DFT results

formula  space group  system  functional  remark  result
majindeite (Mo₃Mg₂O₈)  -  -  HSE06  doubtful: a label or description may not fit the structure that was computed  enthalpy of formation -2.20 eV per atom
NaCeSe2  R-3m  (11-20) surface, 12.7 Å film  MACE-MPA-0+D3(BJ) (machine-learned potential)  -  surface formation energy 0.89 J/m2
In₄BaSb₂  C2/m  neutral indium vacancy (V_{In}) (6-fold site), 28-atom cell  BEEF-vdW  doubtful: the average over energy may be far from the value at the Fermi level itself, and can even change the other way  average DOS within approximately ±0.4 eV of the Fermi level 0.413 states/eV per atom
AlAg₂  P4/nmm  copper-for-silver substitution (Cu_{Ag}) (next to 12 Ag), 1 in 16  PBEsol  -  substitutional energy 0.36 eV
SnGaCu₂La(100) surface  P4/nmm  6.6 Å film  HSE06  -  average DOS within approximately ±0.2 eV of the Fermi level 0.617 states/eV per atom
PtMo(101) surface  P4/mmm  9.0 Å film  r2SCAN  -  average DOS within approximately ±0.2 eV of the Fermi level 0.923 states/eV per atom
RbCrSe2  R3m  neutral Se vacancy (site 1 of 2), 28-atom cell  SCAN+rVV10  -  total spin moment ms of the cell 23 μ_B; largest local magnetic moment (spin contribution) 3.544 μ_B
ZrTeHI  -  antimony-for-tellurium substitution (Sb_{Te}) in a sheet, 1 in 9  r2SCAN+rVV10  doubtful  work function Φ 4.14 eV